DFT results

Al2O3/Ge(001) interface with a nearby oxygen vacancy, amorphous Al2O3 side, 3.5 Å from Ge/Al2O3 interface 1 at the upper Ge(001) face, site coordinated to 3 Al / TASK (remark: one site in one model; shallow levels aren't counted; includes a wider rearrangement of the stack; a lower structure may be missing) / charge state stable for all Fermi levels in the Ge band gap 2 e
a Ge dangling bond (backed by two Ge and one O) near the interface of SiO2 on Ge(001), 0.6 Å into the Ge from interface 1 / TASK (remark: one site in one model; shallow levels aren't counted) / charge state stable for all Fermi levels in the Ge band gap -1 e
terminal O with a dangling bond, attached to one Ge, near the interface of GeO2 on Ge(001) in model 2, 4.3 Å deep in a-GeO2, measured from interface 2 / r²SCAN (remark: one site in one model; shallow levels aren't counted) / charge state stable for all Fermi levels in the Ge band gap -1 e
interstitial H near the interface of pseudomorphic Ge on Si(001), 2.7 Å into the Si from interface 1, bonded to 1 Ge + 1 Si at charge +1, bonded to 1 Si at charge -1 / HSE06 (remark: one site in one model; shallow levels aren't counted) / charge state stable for all Fermi levels in the Ge band gap -1 e